Calculated properties

| Compound | System | Method | Remark | ΔE_seg from the slab center, negative if favorable [eV per Nd] |
|---|---|---|---|---|
| substrate-free ZrO2 film with a thickness of 6 cation layers, cut parallel to the (001) plane of the polar Pca21 crystal | polar axis [001], 1×2 slab with 2 OH⁻ added to the positively poled face and 2 H⁺ to the negatively poled face, 2 Zr replaced by Nd and 1 O removed per 53 Å² cell, Nd in the outermost cation layer of the negatively poled face | one-shot HSE06 on r²SCAN+rVV10 orbitals and geometries | the same calculation in r2SCAN+rVV10 missed its lab check; includes a rearrangement of a face with the dopants in the middle | -0.411 |